First-principles data

Crystal, Space group, Case, Theory, Remark, ΔE_sub [eV]
Ge2Si, P3m1, "Ga substituting for Si (site 3 of 4), 1 in 12", PET-OMAD-S (machine-learned potential), -, 0.01
Zn6S5Se, P3m1, "In substituting for Zn (site 5 of 6), 1 in 18", PBE, doubtful: it includes the strain energy of another functional's geometry, 1.59
Mo3NbS4Se4, P3m1, "As substituting for Se (site 1 of 4), 1 in 12", PBE+D3(BJ), -, 1.50
sinoite (disilicon dinitride oxide), -, "Sb_Si center, substitution level 1/12", WC, doubtful: it includes the strain energy of another functional's geometry, 6.53
RbMnSb, P4/nmm, "V substituting for Mn, under -1.5% of biaxial strain in the (001) plane (on the ordered crystal's own axes), 1 in 8", PET-OMat-S (machine-learned potential), -, -0.33
SnGeSi, P3m1, "Ga_Ge center (next to 3 Ge and 1 Sn), substitution level 1/8", LDA, doubtful: it includes the strain energy of another functional's geometry, 0.03
ordered SnSSe0.5Te0.5, P3m1, "Bi_Te center, -0.75% biaxial strain in the (0001) plane (indexed on the ordered cell), 1 in 4", PET-OMat-S (machine-learned potential), doubtful: it includes the strain energy of another functional's geometry, -0.11
3R-calcium disilicide, -, "Ga_Si center, substitution level 1/32", r2SCAN, -, -0.05
Zr5CuPb3, P63/mcm, "Ni_Cu center, substitution level 1/4", PBEsol, doubtful: it includes the strain energy of another functional's geometry, -0.27
ZnS, R3m, "Br substituting for S, under -1% of biaxial strain in the (111) plane, 1 in 16", PBEsol, -, 2.14
ordered MgSe0.25Te0.75, P-4m2, "As_Se center, substitution level 1/4", PBEsol, -, 2.63
MgZn2O3, P63mc, "Mn_Zn center (site 2 of 2), substitution level 1/12", WC, doubtful: it includes the strain energy of another functional's geometry, 0.37
platinum, Fm-3m, "Ag_Pt center, substitution level 1/27", r2SCAN, -, 0.08
TiNiSi4, P4/mmm, "Co_Ni center, substitution level 1/4", r2SCAN, -, 0.00
marshite (copper iodide), -, "S_I center, substitution level 1/16", PBE, -, -0.09
lithium gallium sulfide, P-3m1, "Cl_S center, substitution level 1/18", PBE+D3(BJ), doubtful: it includes the strain energy of another functional's geometry, -0.08
ordered Ta0.5Nb0.5Co2, F-43m, "Zn_Co center, substitution level 1/16", PET-OMat-S (machine-learned potential), -, 0.26
BaPtSb, P-6m2, "Fe_Pt center, substitution level 1/8", WC, doubtful: it includes the strain energy of another functional's geometry, 1.90
ordered Ba0.5Sr0.5FI, P21/m, "O_F center (next to 1 Ba, 2 F and 2 Sr), substitution level 1/8", PBEsol, -, 3.84
ordered Hf0.75Zr0.25N, Pm-3m, "O_N center (next to 4 Hf and 2 Zr), substitution level 1/16", r2SCAN, doubtful, -1.13
ordered Hf0.6Zr0.4Se2, P-3m1, "Te_Se center (site 1 of 5), substitution level 1/30", PET-OMat-S+D3(BJ) (machine-learned potential), -, 0.83
niobium monocarbide, F-43m, "Al_Nb center, substitution level 1/16", PBE, -, 0.83
ZrTiN2, P3m1, "W substituting for Zr, 1 in 9", PET-MAD-S 1.6 (machine-learned potential), -, 2.95
LaTa3O9, C2/m, "N_O center (site 2 of 7), substitution level 1/18", r2SCAN, doubtful: it includes the strain energy of another functional's geometry, 5.37